Relaxed structures from a DFT study of Sb on Ru's site at the basal ⟨a⟩ edge dislocation in Ru (P63/mmc)

They can include metastable forms and reference structures, such as a clean host or a free molecule. Learned potentials proposed many of the starting structures, and made any amorphous part.

The defect in the dipole's cell (Ru743Sb), relaxed in PBEsol with the first 502 atoms held:
744
Lattice="41.8698 0 0 0.0729 25.5336 2.3305 0 0 9.3219" pbc="T T T"
Ru 9.901 5.577 0.554
Ru 4.471 1.298 0.74
Ru 15.733 1.311 0.733
Ru 7.262 1.406 0.698
Ru 10.095 1.443 0.69
Ru 12.938 1.419 0.696
Ru 4.173 5.471 0.749
Ru 16.022 5.474 0.738
Ru 7.103 5.578 0.681
Ru 13.245 5.621 0.669
Ru 35.215 0.752 0.82
Ru 37.989 0.869 0.803
Ru 40.768 1.008 0.784
Ru 1.676 1.15 0.764
Ru 18.534 1.159 0.763
Ru 29.698 4.915 0.788
Ru 32.416 4.92 0.789
Ru 26.981 4.971 0.786
Ru 35.134 4.976 0.785
Ru 24.264 5.072 0.781
Ru 37.849 5.077 0.781
Ru 21.541 5.201 0.775
Ru 40.57 5.202 0.775
Ru 1.43 5.335 0.768
Ru 18.815 5.339 0.767
Ru 8.628 3.496 1.405
Ru 11.547 3.532 1.365
Ru 0.19 3.17 1.537
Ru 20.036 3.173 1.536
Ru 2.963 3.311 1.514
Ru 17.249 3.324 1.504
Ru 5.788 3.47 1.456
Ru 14.428 3.473 1.461
Ru 31.063 7.032 1.546
Ru 25.691 7.139 1.548
Ru 28.376 7.061 1.546
Ru 33.751 7.065 1.547
Ru 36.436 7.144 1.549
Ru 36.339 11.405 1.531
Ru 38.963 11.541 1.546
Ru 38.817 15.85 1.534
Ru 31.051 2.791 1.58
Ru 33.801 2.825 1.576
Ru 25.554 2.906 1.566
Ru 36.548 2.911 1.566
Ru 22.799 3.031 1.552
Ru 39.3 3.033 1.553
Ru 23.013 7.254 1.551
Ru 39.115 7.257 1.551
Ru 20.35 7.39 1.56
Ru 41.782 7.389 1.557
Ru 2.553 7.53 1.575
Ru 17.712 7.539 1.58
Ru 5.15 7.698 1.622
Ru 15.136 7.723 1.636
Ru 41.578 11.687 1.561
Ru 2.316 11.837 1.58
Ru 17.971 11.848 1.583
Ru 4.92 11.984 1.602
Ru 15.368 11.998 1.605
Ru 7.533 12.089 1.621
Ru 10.146 12.115 1.636
Ru 12.755 12.094 1.623
Ru 41.43 16 1.55
Ru 2.19 16.139 1.56
Ru 4.835 16.262 1.568
Ru 7.493 16.35 1.574
Ru 15.468 16.273 1.569
Ru 10.153 16.38 1.577
Ru 12.812 16.356 1.575
Ru 7.663 7.888 1.708
Ru 12.62 7.874 1.74
Ru 10.159 7.818 1.769
Ru 11.422 5.6 2.842
Ru 8.68 5.588 2.918
Ru 8.665 1.425 3.028
Ru 11.523 1.447 3.008
Ru 14.332 1.374 3.049
Ru 5.598 5.536 3.048
Ru 36.601 0.806 3.144
Ru 39.378 0.937 3.123
Ru 0.287 1.079 3.105
Ru 19.927 1.083 3.104
Ru 3.072 1.224 3.084
Ru 17.135 1.235 3.081
Ru 5.876 1.366 3.051
Ru 28.34 4.937 3.118
Ru 31.057 4.91 3.119
Ru 33.775 4.941 3.117
Ru 25.622 5.018 3.114
Ru 36.492 5.023 3.114
Ru 22.904 5.135 3.109
Ru 39.209 5.138 3.109
Ru 0.062 5.268 3.103
Ru 20.179 5.269 3.102
Ru 2.804 5.402 3.094
Ru 17.424 5.408 3.087
Ru 14.637 5.551 3.055
Ru 33.728 9.185 3.083
Ru 36.386 9.271 3.089
Ru 39.031 9.393 3.096
Ru 20.483 9.535 3.108
Ru 41.662 9.532 3.106
Ru 2.405 9.682 3.123
Ru 17.877 9.694 3.126
Ru 38.906 13.695 3.076
Ru 41.514 13.845 3.095
Ru 2.259 13.991 3.11
Ru 4.883 14.128 3.126
Ru 15.413 14.139 3.127
Ru 7.516 14.218 3.138
Ru 12.781 14.225 3.141
Ru 10.149 14.255 3.145
Ru 38.666 18.003 3.083
Ru 41.309 18.143 3.099
Ru 2.106 18.274 3.105
Ru 4.784 18.389 3.108
Ru 15.529 18.399 3.109
Ru 7.47 18.469 3.11
Ru 10.157 18.503 3.111
Ru 12.845 18.476 3.11
Ru 38.25 22.219 3.148
Ru 41.029 22.362 3.119
Ru 1.918 22.499 3.104
Ru 4.67 22.621 3.091
Ru 15.664 22.633 3.09
Ru 7.418 22.709 3.08
Ru 10.166 22.745 3.076
Ru 12.916 22.717 3.08
Ru 33.83 0.711 3.159
Ru 4.992 9.849 3.151
Ru 15.295 9.866 3.158
Ru 7.577 9.971 3.202
Ru 10.145 9.992 3.228
Ru 12.716 9.982 3.209
Ru 10.095 3.496 3.707
Ru 12.965 3.523 3.729
Ru 4.374 3.387 3.818
Ru 15.847 3.402 3.819
Ru 7.219 3.535 3.766
Ru 6.004 24.78 3.836
Ru 14.339 24.794 3.835
Ru 8.776 24.852 3.818
Ru 11.563 24.857 3.816
Ru 29.679 2.797 3.911
Ru 32.426 2.8 3.909
Ru 35.174 2.863 3.902
Ru 24.178 2.965 3.89
Ru 37.924 2.969 3.89
Ru 21.42 3.101 3.875
Ru 40.679 3.101 3.876
Ru 1.574 3.241 3.858
Ru 18.645 3.248 3.851
Ru 29.719 7.038 3.877
Ru 32.407 7.041 3.877
Ru 27.032 7.095 3.877
Ru 35.094 7.098 3.878
Ru 24.351 7.192 3.88
Ru 37.776 7.198 3.88
Ru 21.679 7.32 3.885
Ru 40.451 7.322 3.884
Ru 1.236 7.458 3.894
Ru 19.028 7.463 3.896
Ru 3.858 7.61 3.922
Ru 16.419 7.627 3.931
Ru 37.652 11.47 3.869
Ru 40.271 11.614 3.884
Ru 1.012 11.762 3.901
Ru 3.618 11.914 3.922
Ru 16.671 11.926 3.925
Ru 6.225 12.043 3.942
Ru 14.065 12.057 3.946
Ru 40.121 15.926 3.873
Ru 0.873 16.07 3.886
Ru 3.511 16.205 3.895
Ru 16.792 16.215 3.895
Ru 6.163 16.311 3.901
Ru 14.141 16.321 3.902
Ru 8.823 16.374 3.906
Ru 11.482 16.376 3.906
Ru 39.795 20.197 3.889
Ru 0.649 20.329 3.881
Ru 3.369 20.455 3.876
Ru 16.955 20.466 3.876
Ru 6.086 20.557 3.871
Ru 8.803 20.618 3.868
Ru 11.521 20.618 3.868
Ru 14.239 20.567 3.871
Ru 36.747 24.236 3.919
Ru 39.541 24.381 3.892
Ru 0.451 24.524 3.873
Ru 3.228 24.663 3.855
Ru 17.116 24.674 3.852
Ru 6.408 7.809 3.983
Ru 13.884 7.835 4.021
Ru 8.841 12.116 3.961
Ru 11.449 12.112 3.962
Ru 8.9 7.882 4.086
Ru 11.399 7.853 4.086
Ru 10.269 5.571 5.209
Ru 13.051 5.58 5.301
Ru 40.768 1.008 5.445
Ru 1.677 1.151 5.426
Ru 18.533 1.158 5.423
Ru 4.471 1.296 5.399
Ru 15.732 1.314 5.398
Ru 7.263 1.408 5.362
Ru 10.099 1.441 5.35
Ru 12.938 1.415 5.354
Ru 29.699 4.918 5.45
Ru 32.417 4.917 5.449
Ru 26.981 4.971 5.446
Ru 35.133 4.976 5.447
Ru 24.264 5.072 5.442
Ru 37.85 5.078 5.442
Ru 21.542 5.2 5.436
Ru 40.57 5.203 5.437
Ru 1.424 5.335 5.429
Ru 18.805 5.34 5.428
Ru 4.2 5.466 5.408
Ru 16.055 5.485 5.403
Ru 6.974 5.611 5.356
Ru 35.058 9.222 5.416
Ru 37.711 9.328 5.423
Ru 40.349 9.462 5.431
Ru 1.101 9.605 5.444
Ru 19.177 9.613 5.447
Ru 37.604 13.618 5.395
Ru 40.21 13.77 5.416
Ru 0.951 13.918 5.433
Ru 3.57 14.062 5.449
Ru 39.986 18.074 5.423
Ru 0.77 18.21 5.434
Ru 3.444 18.335 5.437
Ru 6.126 18.435 5.439
Ru 14.188 18.442 5.44
Ru 8.813 18.493 5.441
Ru 11.502 18.498 5.441
Ru 0.54 22.431 5.442
Ru 3.295 22.563 5.428
Ru 17.041 22.574 5.428
Ru 6.044 22.671 5.416
Ru 8.793 22.734 5.408
Ru 11.54 22.739 5.406
Ru 14.29 22.681 5.415
Ru 35.215 0.753 5.481
Ru 37.99 0.869 5.463
Ru 3.703 9.761 5.466
Ru 16.585 9.782 5.469
Ru 6.28 9.925 5.505
Ru 14.003 9.938 5.516
Ru 16.725 14.076 5.45
Ru 6.198 14.183 5.463
Ru 8.833 14.246 5.474
Ru 14.098 14.19 5.466
Ru 11.465 14.251 5.474
Ru 39.644 22.291 5.46
Ru 8.864 9.995 5.552
Ru 11.425 9.997 5.553
Ru 8.654 3.524 6.037
Ru 5.778 3.46 6.131
Ru 11.563 3.492 6.06
Ru 14.411 3.491 6.104
Ru 10.173 24.868 6.145
Ru 31.052 2.791 6.241
Ru 33.8 2.825 6.238
Ru 25.555 2.905 6.227
Ru 36.549 2.911 6.227
Ru 22.8 3.03 6.213
Ru 39.301 3.033 6.214
Ru 0.189 3.17 6.199
Ru 20.034 3.174 6.195
Ru 2.968 3.313 6.171
Ru 17.253 3.323 6.17
Ru 31.063 7.032 6.207
Ru 25.691 7.139 6.209
Ru 28.375 7.061 6.207
Ru 33.75 7.065 6.208
Ru 36.436 7.144 6.209
Ru 23.013 7.254 6.212
Ru 39.115 7.258 6.212
Ru 20.35 7.39 6.219
Ru 41.782 7.389 6.219
Ru 2.556 7.528 6.234
Ru 17.717 7.541 6.242
Ru 36.338 11.404 6.192
Ru 38.963 11.541 6.207
Ru 41.578 11.687 6.222
Ru 2.316 11.837 6.241
Ru 17.971 11.849 6.244
Ru 38.818 15.85 6.194
Ru 41.43 15.999 6.211
Ru 2.19 16.139 6.221
Ru 4.835 16.262 6.229
Ru 7.493 16.349 6.235
Ru 15.468 16.273 6.23
Ru 10.152 16.38 6.238
Ru 12.812 16.356 6.235
Ru 38.414 20.13 6.224
Ru 41.158 20.264 6.215
Ru 2.01 20.394 6.209
Ru 4.727 20.509 6.204
Ru 15.597 20.52 6.204
Ru 7.445 20.594 6.2
Ru 10.162 20.626 6.198
Ru 12.879 20.6 6.2
Ru 38.146 24.308 6.234
Ru 40.931 24.453 6.213
Ru 1.84 24.595 6.194
Ru 18.507 24.604 6.193
Ru 4.617 24.726 6.174
Ru 15.727 24.736 6.174
Ru 7.388 24.823 6.159
Ru 12.949 24.831 6.153
Ru 5.148 7.696 6.282
Ru 15.139 7.734 6.302
Ru 4.92 11.984 6.263
Ru 15.369 11.998 6.266
Ru 7.533 12.088 6.28
Ru 10.145 12.115 6.297
Ru 12.755 12.094 6.286
Ru 10.139 7.82 6.431
Ru 7.669 7.877 6.381
Ru 12.633 7.89 6.387
Ru 8.727 5.606 7.514
Ru 11.46 5.591 7.553
Ru 3.073 1.223 7.745
Ru 17.135 1.237 7.741
Ru 5.872 1.363 7.715
Ru 8.673 1.441 7.674
Ru 11.529 1.432 7.689
Ru 14.325 1.382 7.705
Ru 5.578 5.539 7.727
Ru 14.614 5.551 7.693
Ru 33.728 9.184 7.744
Ru 38.906 13.695 7.737
Ru 38.669 18.001 7.742
Ru 7.418 22.709 7.742
Ru 10.167 22.744 7.737
Ru 12.915 22.716 7.74
Ru 33.826 0.711 7.824
Ru 36.601 0.808 7.803
Ru 39.378 0.937 7.785
Ru 0.286 1.079 7.766
Ru 19.926 1.083 7.765
Ru 28.34 4.937 7.779
Ru 31.057 4.91 7.78
Ru 33.775 4.941 7.779
Ru 25.622 5.018 7.775
Ru 36.492 5.023 7.775
Ru 22.904 5.135 7.77
Ru 39.209 5.138 7.77
Ru 0.06 5.268 7.764
Ru 20.178 5.269 7.763
Ru 2.807 5.401 7.752
Ru 17.427 5.41 7.752
Ru 36.386 9.271 7.75
Ru 39.031 9.393 7.757
Ru 20.483 9.535 7.768
Ru 41.662 9.532 7.768
Ru 2.405 9.682 7.783
Ru 17.878 9.694 7.788
Ru 4.992 9.846 7.812
Ru 15.296 9.871 7.82
Ru 41.515 13.844 7.756
Ru 2.259 13.991 7.771
Ru 4.883 14.127 7.786
Ru 15.413 14.14 7.789
Ru 7.516 14.219 7.8
Ru 12.781 14.225 7.801
Ru 10.149 14.255 7.806
Ru 41.309 18.143 7.761
Ru 2.105 18.275 7.767
Ru 4.785 18.389 7.769
Ru 15.53 18.399 7.77
Ru 7.469 18.47 7.771
Ru 10.158 18.503 7.772
Ru 12.845 18.476 7.771
Ru 38.255 22.221 7.804
Ru 41.028 22.362 7.781
Ru 1.919 22.499 7.765
Ru 4.671 22.622 7.751
Ru 15.664 22.633 7.752
Ru 7.572 9.978 7.861
Ru 10.147 9.992 7.889
Ru 12.711 9.979 7.872
Ru 7.233 3.523 8.403
Ru 10.09 3.501 8.373
Ru 12.978 3.547 8.415
Ru 21.419 3.101 8.536
Ru 40.678 3.101 8.538
Ru 1.576 3.241 8.517
Ru 18.647 3.249 8.515
Ru 4.365 3.387 8.488
Ru 15.836 3.402 8.469
Ru 29.719 7.039 8.538
Ru 32.407 7.04 8.538
Ru 27.032 7.094 8.539
Ru 35.094 7.1 8.539
Ru 24.351 7.193 8.541
Ru 37.776 7.197 8.541
Ru 21.679 7.32 8.545
Ru 40.451 7.322 8.545
Ru 37.652 11.469 8.53
Ru 40.271 11.614 8.545
Ru 40.12 15.926 8.534
Ru 0.873 16.071 8.547
Ru 39.789 20.197 8.549
Ru 0.649 20.33 8.542
Ru 3.37 20.455 8.537
Ru 16.956 20.466 8.537
Ru 6.086 20.557 8.532
Ru 8.803 20.615 8.529
Ru 11.521 20.622 8.529
Ru 14.238 20.566 8.532
Ru 0.45 24.524 8.534
Ru 3.229 24.663 8.515
Ru 17.116 24.675 8.513
Ru 6.003 24.781 8.498
Ru 8.778 24.85 8.479
Ru 14.338 24.793 8.495
Ru 11.565 24.858 8.479
Ru 29.678 2.797 8.571
Ru 32.425 2.8 8.572
Ru 35.175 2.863 8.563
Ru 24.178 2.964 8.551
Ru 37.923 2.969 8.551
Ru 1.237 7.458 8.554
Ru 19.03 7.463 8.559
Ru 3.858 7.607 8.583
Ru 16.42 7.631 8.595
Ru 1.012 11.762 8.562
Ru 3.618 11.912 8.583
Ru 16.671 11.928 8.587
Ru 6.224 12.047 8.604
Ru 8.841 12.112 8.62
Ru 11.449 12.118 8.625
Ru 14.064 12.053 8.607
Ru 3.511 16.204 8.556
Ru 16.792 16.216 8.557
Ru 6.163 16.312 8.562
Ru 14.141 16.32 8.564
Ru 8.823 16.373 8.567
Ru 11.483 16.377 8.567
Ru 36.747 24.234 8.578
Ru 39.541 24.382 8.554
Ru 6.411 7.811 8.66
Ru 13.888 7.837 8.66
Ru 8.905 7.877 8.739
Ru 11.405 7.865 8.753
Ru 35.058 9.221 10.077
Ru 37.71 9.328 10.084
Ru 40.349 9.461 10.092
Ru 1.102 9.605 10.105
Ru 19.177 9.613 10.107
Ru 3.701 9.763 10.126
Ru 16.581 9.779 10.133
Ru 37.604 13.62 10.057
Ru 40.21 13.77 10.077
Ru 0.951 13.918 10.094
Ru 3.57 14.063 10.11
Ru 16.725 14.075 10.112
Ru 6.198 14.181 10.124
Ru 8.833 14.248 10.134
Ru 11.465 14.249 10.136
Ru 14.098 14.192 10.126
Ru 39.985 18.074 10.086
Ru 0.77 18.21 10.094
Ru 3.444 18.335 10.098
Ru 6.126 18.434 10.101
Ru 14.188 18.444 10.101
Ru 8.813 18.495 10.102
Ru 11.502 18.497 10.102
Ru 39.642 22.291 10.123
Ru 0.54 22.431 10.102
Ru 3.295 22.563 10.089
Ru 17.041 22.575 10.089
Ru 6.044 22.671 10.077
Ru 8.793 22.735 10.068
Ru 11.541 22.739 10.069
Ru 14.289 22.68 10.076
Ru 6.283 9.923 10.167
Ru 14.004 9.938 10.177
Ru 8.863 10.001 10.21
Ru 11.424 9.991 10.218
Ru 4.617 24.724 10.837
Ru 15.725 24.739 10.833
Ru 7.392 24.823 10.816
Ru 12.953 24.833 10.817
Ru 10.167 24.869 10.807
Ru 38.411 20.131 10.888
Ru 41.159 20.264 10.876
Ru 2.01 20.394 10.87
Ru 4.728 20.509 10.865
Ru 15.597 20.52 10.865
Ru 7.445 20.593 10.861
Ru 10.162 20.626 10.859
Ru 12.88 20.6 10.861
Ru 38.145 24.309 10.896
Ru 40.932 24.453 10.874
Ru 1.84 24.595 10.855
Ru 18.506 24.604 10.854
Ru 26.881 0.746 0.825
Ru 29.657 0.684 0.842
Ru 32.444 0.687 0.839
Ru 24.102 0.867 0.807
Ru 21.319 1.01 0.785
Ru 28.44 11.301 1.513
Ru 31.074 11.277 1.508
Ru 33.706 11.316 1.516
Ru 25.805 11.389 1.527
Ru 23.182 11.527 1.544
Ru 28.51 15.499 1.453
Ru 25.91 15.612 1.514
Ru 33.645 15.562 1.453
Ru 36.229 15.683 1.503
Ru 23.335 15.829 1.527
Ru 28.304 2.821 1.577
Ru 20.573 11.688 1.563
Ru 20.731 16.003 1.55
Ru 18.109 16.149 1.561
Ru 33.555 17.646 2.95
Ru 31.05 17.731 2.853
Ru 28.464 13.427 3.033
Ru 31.074 13.418 3.014
Ru 33.687 13.445 3.034
Ru 28.587 17.67 2.962
Ru 36.068 17.834 3.029
Ru 25.494 0.801 3.148
Ru 22.712 0.936 3.126
Ru 28.409 9.176 3.081
Ru 31.069 9.153 3.079
Ru 25.753 9.257 3.087
Ru 23.107 9.383 3.095
Ru 25.848 13.513 3.057
Ru 36.301 13.549 3.053
Ru 23.245 13.683 3.071
Ru 20.643 13.846 3.093
Ru 18.033 14 3.111
Ru 26.032 17.802 3.1
Ru 23.492 17.992 3.073
Ru 20.862 18.147 3.101
Ru 18.206 18.285 3.106
Ru 21.186 22.365 3.124
Ru 18.419 22.508 3.106
Ru 28.266 0.708 3.164
Ru 31.054 0.671 3.172
Ru 32.6 22.04 3.249
Ru 26.806 22.083 3.219
Ru 35.435 22.065 3.199
Ru 23.968 22.219 3.16
Ru 29.685 22.011 3.3
Ru 29.796 15.54 3.749
Ru 27.122 11.345 3.848
Ru 29.758 11.281 3.841
Ru 32.387 11.287 3.842
Ru 32.353 15.534 3.762
Ru 27.213 15.591 3.791
Ru 34.937 15.609 3.809
Ru 24.629 15.746 3.845
Ru 26.929 2.86 3.903
Ru 35.023 11.352 3.853
Ru 24.491 11.452 3.868
Ru 21.877 11.608 3.884
Ru 19.271 11.768 3.903
Ru 37.52 15.769 3.852
Ru 22.037 15.921 3.874
Ru 19.424 16.076 3.887
Ru 25.207 20.079 3.932
Ru 37.045 20.059 3.909
Ru 22.404 20.197 3.895
Ru 19.679 20.339 3.884
Ru 25.486 24.231 3.93
Ru 22.684 24.38 3.898
Ru 19.9 24.529 3.873
Ru 27.991 19.934 4.019
Ru 34.124 19.958 3.977
Ru 28.291 24.125 3.966
Ru 31.132 24.098 3.967
Ru 33.961 24.13 3.958
Ru 31.338 19.955 4.1
Ru 29.805 17.661 5.219
Ru 32.316 17.656 5.233
Ru 29.773 13.416 5.345
Ru 27.319 17.69 5.304
Ru 34.811 17.722 5.313
Ru 21.319 1.009 5.446
Ru 27.08 9.213 5.413
Ru 29.739 9.158 5.41
Ru 32.399 9.162 5.411
Ru 24.429 9.319 5.421
Ru 21.793 9.457 5.431
Ru 32.381 13.422 5.354
Ru 27.154 13.48 5.365
Ru 34.998 13.487 5.373
Ru 24.542 13.599 5.389
Ru 21.944 13.766 5.414
Ru 19.338 13.924 5.434
Ru 24.796 17.895 5.365
Ru 37.364 17.923 5.396
Ru 22.182 18.073 5.425
Ru 19.539 18.218 5.435
Ru 16.868 18.346 5.439
Ru 19.801 22.438 5.446
Ru 26.883 0.748 5.484
Ru 29.657 0.681 5.501
Ru 32.445 0.688 5.499
Ru 24.103 0.867 5.466
Ru 25.387 22.14 5.522
Ru 36.854 22.144 5.492
Ru 22.574 22.287 5.469
Ru 28.251 22.001 5.574
Ru 31.152 22.041 5.595
Ru 33.995 22.015 5.574
Ru 28.508 15.547 6.098
Ru 31.076 15.541 6.086
Ru 33.649 15.556 6.112
Ru 28.304 2.823 6.238
Ru 28.441 11.306 6.17
Ru 31.073 11.282 6.17
Ru 33.706 11.315 6.177
Ru 25.807 11.389 6.186
Ru 23.183 11.531 6.205
Ru 20.574 11.689 6.223
Ru 25.916 15.644 6.15
Ru 36.23 15.686 6.165
Ru 23.336 15.838 6.195
Ru 20.733 16.002 6.211
Ru 18.109 16.149 6.223
Ru 23.796 20.123 6.238
Ru 21.042 20.269 6.22
Ru 18.316 20.404 6.211
Ru 24.084 24.302 6.242
Ru 21.292 24.455 6.216
Ru 26.62 19.993 6.292
Ru 35.639 19.994 6.253
Ru 29.704 24.11 6.288
Ru 32.553 24.101 6.303
Ru 26.896 24.159 6.279
Ru 35.35 24.171 6.266
Ru 32.533 19.935 6.445
Ru 29.807 19.952 6.431
Ru 28.616 17.692 7.482
Ru 31.087 17.712 7.549
Ru 33.558 17.658 7.587
Ru 26.052 17.783 7.624
Ru 28.41 9.176 7.742
Ru 31.068 9.156 7.74
Ru 25.752 9.26 7.748
Ru 28.471 13.423 7.685
Ru 31.072 13.426 7.681
Ru 33.689 13.446 7.694
Ru 25.846 13.525 7.707
Ru 36.301 13.549 7.714
Ru 23.247 13.685 7.734
Ru 36.074 17.836 7.697
Ru 28.272 0.706 7.827
Ru 31.049 0.675 7.835
Ru 25.491 0.804 7.806
Ru 22.711 0.936 7.786
Ru 23.109 9.386 7.757
Ru 20.643 13.846 7.754
Ru 18.033 14.001 7.772
Ru 23.497 17.99 7.752
Ru 20.867 18.148 7.76
Ru 18.206 18.284 7.768
Ru 35.444 22.073 7.849
Ru 23.974 22.214 7.817
Ru 21.185 22.364 7.787
Ru 18.42 22.508 7.767
Ru 32.578 22.017 7.937
Ru 26.811 22.055 7.88
Ru 29.697 22.061 7.915
Ru 32.358 15.537 8.421
Ru 27.218 15.551 8.439
Ru 29.781 15.557 8.413
Ru 27.123 11.342 8.507
Ru 29.757 11.291 8.498
Ru 32.388 11.29 8.501
Ru 35.023 11.35 8.515
Ru 24.494 11.463 8.525
Ru 21.878 11.609 8.544
Ru 34.939 15.608 8.472
Ru 24.636 15.743 8.509
Ru 37.519 15.771 8.511
Ru 22.041 15.919 8.532
Ru 19.425 16.077 8.548
Ru 19.676 20.338 8.545
Ru 19.899 24.529 8.534
Ru 26.929 2.859 8.564
Ru 19.272 11.768 8.564
Ru 34.243 19.926 8.624
Ru 25.159 20.054 8.583
Ru 37.025 20.066 8.57
Ru 22.419 20.199 8.555
Ru 28.29 24.129 8.626
Ru 31.136 24.102 8.632
Ru 33.959 24.13 8.616
Ru 25.488 24.228 8.584
Ru 22.686 24.381 8.557
Ru 28.305 20.026 8.664
Ru 31.006 19.975 8.766
Ru 32.327 17.643 9.886
Ru 29.867 17.711 9.86
Sb 27.323 17.819 9.932
Ru 29.776 13.406 10.008
Ru 32.381 13.418 10.014
Ru 27.154 13.475 10.029
Ru 34.997 13.49 10.035
Ru 34.817 17.727 9.998
Ru 27.08 9.226 10.074
Ru 29.739 9.158 10.07
Ru 32.398 9.161 10.072
Ru 24.428 9.317 10.081
Ru 21.792 9.457 10.092
Ru 24.54 13.591 10.051
Ru 21.941 13.762 10.074
Ru 19.339 13.925 10.095
Ru 24.758 17.9 10.058
Ru 37.367 17.921 10.054
Ru 22.189 18.072 10.082
Ru 19.537 18.218 10.096
Ru 16.867 18.346 10.1
Ru 22.573 22.293 10.131
Ru 19.799 22.438 10.106
Ru 34.007 22.003 10.211
Ru 36.848 22.146 10.16
Ru 25.358 22.154 10.157
Ru 28.267 22.037 10.255
Ru 31.14 22.046 10.276
Ru 31.069 15.547 10.739
Ru 35.622 20 10.929
Ru 23.796 20.139 10.899
Ru 21.038 20.267 10.88
Ru 18.315 20.405 10.871
Ru 26.887 24.171 10.933
Ru 35.347 24.17 10.928
Ru 24.08 24.308 10.902
Ru 21.292 24.456 10.877
Ru 26.58 20.065 10.971
Ru 29.707 24.095 10.974
Ru 32.559 24.114 10.953
Ru 32.567 19.947 11.057
Ru 29.799 19.957 11.122
